HSE06 hybrid DFT gives sulfur on the oxygen site in ordered Hf0.5Zr0.5O2 [Pc] (O site, 2 Hf + 2 Zr neighbours at a mean 2.19 Å, net moment 1 μB at charge +5 and 0 μB at charge +4, metastable form at charge +4) (remark: it has rearranged away from the named sites; one charge is never the lowest (negative U); an unsure charge correction; a lower structure may be missing; such values missed their lab check) a relaxation energy (charge +5, from the geometry of charge +4) of 1.56 eV and a relaxation energy (charge +4, from the geometry of charge +5) of 2.28 eV. HISS gives silicon on the hafnium site paired with niobium on the hafnium site in monoclinic hafnia (N↑ − N↓ equivalent to 2 μB at q = -1 and 1 μB at q = -2, higher-lying local minimum at q = -2) (remark: such values missed their lab check) a relaxation energy (charge -1, from the geometry of charge -2) of 1.03 eV, a Huang Rhys factor (charge -1, from the geometry of charge -2) of 28, an effective phonon energy (charge -1, along the -1/-2 configuration coordinate) of 31 meV and an effective phonon energy (charge -2, along the -1/-2 configuration coordinate) of 28 meV. DD-r2SCAN predicts that fluorine on the oxygen site in α-aluminum oxide [R-3c] (spin-polarized, total moment 0 μB at charge state +1 and 1 μB at charge state 0) (remark: one charge is never the lowest (negative U); such values missed their lab check) has a relaxation energy (charge +1, from the geometry of charge 0) of 2.83 eV, a Huang Rhys factor (charge +1, from the geometry of charge 0) of 47, an effective phonon energy (charge +1, along the +1/0 configuration coordinate) of 56 meV, an effective phonon energy (charge 0, along the +1/0 configuration coordinate) of 53 meV and an emission width at 0 K (hole capture at charge 0) of 0.93 eV. HISS gives F on O's site next to interstitial H in α-quartz SiO2 [P3221] (net spin 0 μB at charge +2 and 1 μB at charge +1, in a metastable form at charge +1) (remark: one charge is never the lowest (negative U); the pair isn't bound at some charges; from an extrapolated curve; such values missed their lab check) a relaxation energy (charge +1, from the geometry of charge +2) of 2.40 eV.